Simulation summary

DFT-r2SCAN predicts that Sc₃Co₃Sn₂Ge (P6̄2m, No. 189) has an E_form of -0.5 eV per atom.

DFT-r2SCAN gives Hf₂VRu₃ (P3̄m1, No. 164) an E_form of -0.6 eV per atom.

DFT-r2SCAN gives aluminium tantalate (C2/m, No. 12) an E_form of -3.2 eV per atom.

r2SCAN+rVV10 gives WO₃(N₂O₄) (P1̄, No. 2) an E_form of -1.0 eV per atom.

r2SCAN+rVV10 predicts that Mg₄BAsSe₄ (Pca2₁, No. 29) has an E_form of -1.1 eV per atom.

r2SCAN+rVV10 gives Bi₂ZrO₅ (P2₁/c, No. 14) an E_form of -2.2 eV per atom.

r2SCAN+U predicts that Cu3AlO6 (Pmma) has an E_form of -1.2 eV per atom.

DFT-r2SCAN gives CeYPaO₆ (Imm2, No. 44) an E_form of -3.9 eV per atom.

r2SCAN+U predicts that LiFeAsO4 (C2221) has an E_form of -1.8 eV per atom.

DFT-r2SCAN predicts that SrSc₂SiO₆ (P4/nmm, No. 129) has an E_form of -3.2 eV per atom.

r2SCAN+rVV10 gives ScCr3As3 (P63/mmc) an E_form of -0.5 eV per atom.

DFT-r2SCAN predicts that Cr₃ZnB (P4mm, No. 99) has an E_form of 0.2 eV per atom.

DFT-r2SCAN gives HfSnN₂ (R3m, No. 160) an E_form of -0.8 eV per atom.

DFT-r2SCAN predicts that ScGaSiO₅ (P2₁/c, No. 14) has an E_form of -3.0 eV per atom.

r2SCAN+rVV10 predicts that Bi₃S₅ (R3̄m, No. 166) has an E_form of -0.3 eV per atom.

r2SCAN+rVV10 gives Cd₂BeTe₃ (C2, No. 5) an E_form of -0.5 eV per atom.

DFT-r2SCAN predicts that SrPrFe₂O₅F (Imm2, No. 44) has an E_form of -2.7 eV per atom.

DFT-r2SCAN gives SrSb₂Te₄ (P2₁/m, No. 11) (nonmagnetic calculation) an E_form of -0.6 eV per atom.

r2SCAN+rVV10 predicts that MgAgIn₃Bi₄ (P4̄3m, No. 215) has an E_form of 0.0 eV per atom.

DFT-r2SCAN gives Fe₇B₃ (P6₃mc, No. 186) an E_form of -0.2 eV per atom.

r2SCAN+rVV10 predicts that BiRuF₇ (P2₁2₁2₁, No. 19) has an E_form of -2.3 eV per atom.

DFT-r2SCAN gives W2Mn (P4/nmm) an E_form of 0.1 eV per atom.

DFT-r2SCAN predicts that Y₂FeSn₄ (Amm2, No. 38) has an E_form of -0.4 eV per atom.

DFT-r2SCAN predicts that CuSc₃O₅ (P2₁/m, No. 11) has an E_form of -3.2 eV per atom.

Experiment gives TiO2 (phase not stated) a formation enthalpy of -944.7 kJ/mol (298 K). DFT-r2SCAN predicts that titania-II (nonmagnetic calculation) has an E_form of -3.3 eV per atom.

DFT-r2SCAN gives In₂AlVO₆ (P6̄m2, No. 187) an E_form of -2.4 eV per atom.

DFT-r2SCAN gives AuInHfF₆ (P1̄, No. 2) (nonmagnetic calculation) an E_form of -3.1 eV per atom.

DFT-r2SCAN predicts that KZn2Po2 (P-1) has an E_form of -0.5 eV per atom.

r2SCAN+rVV10 gives ScSn₂Bi₃ (Pm, No. 6) an E_form of -0.2 eV per atom.

DFT-r2SCAN predicts that V₂CuSn (P4₂/mmc, No. 131) has an E_form of 0.0 eV per atom.

r2SCAN+rVV10 gives TiWS₄ (P3̄m1, No. 164) an E_form of -1.2 eV per atom.

r2SCAN+rVV10 predicts that IrAsS₃ (P2₁, No. 4) has an E_form of -0.4 eV per atom.